[r2SCAN] Sb4S3Te3 (space group C2/m) (remark: doubtful: it includes the strain energy of another functional's geometry): formation energy from the elements = -0.14 eV atom⁻¹
[PBE] CuPt-ordered InGaAs2: formation energy from the elements = -0.28 eV atom⁻¹
[SevenNet-l3i5 (machine-learned potential)] Pt10In2CTe (space group Pmmm): formation energy from the elements = -0.01 eV atom⁻¹
[LDA] Pb4S2SeTe (space group Pmm2) (remark: doubtful: it includes the strain energy of another functional's geometry): formation energy from the elements = -0.42 eV atom⁻¹
[MACE-MPA-0 (machine-learned potential)] In3P2Sb (space group Imm2): formation energy from the elements = -0.18 eV atom⁻¹
[r2SCAN] InGa4As5 (space group I-4): formation energy from the elements = -0.44 eV atom⁻¹
[r2SCAN] Nb3TaO8 (space group C222) (remark: doubtful: it includes the strain energy of another functional's geometry): formation energy from the elements = -2.81 eV atom⁻¹
[PBE+D3(BJ)] HfZrNbSe6 (space group P3m1): formation energy from the elements = -1.14 eV atom⁻¹
[PET-OMat-S (machine-learned potential)] VPtSi (space group F-43m): formation energy from the elements = -0.46 eV atom⁻¹
[PBEsol] Zr3GeO8 (space group C2/m): formation energy from the elements = -2.97 eV atom⁻¹
[TPSS] Ni2SSe (space group R-3m): formation energy from the elements = -0.15 eV atom⁻¹
[r2SCAN] HfTa2Nb2C5 (space group R3m): formation energy from the elements = -0.82 eV atom⁻¹
[PET-OMat-S (machine-learned potential)] BAlP2 (space group P3m1): formation energy from the elements = -0.22 eV atom⁻¹
[PBE] Na2CuP (space group Cmcm) (remark: doubtful: it includes the strain energy of another functional's geometry): formation energy from the elements = -0.38 eV atom⁻¹
[PET-OMat-S (machine-learned potential)] CoCu2 (space group I4/mmm): formation energy from the elements = 0.12 eV atom⁻¹
[vdW-DF2] BaAlSi (space group P-6m2): formation energy from the elements = -0.51 eV atom⁻¹